{"formula": "monoclinic InScLa2O6", "sg": "No. 14", "xc": "r²SCAN+D3(BJ)-ATM", "calculated band-gap energy [eV]": 4.38}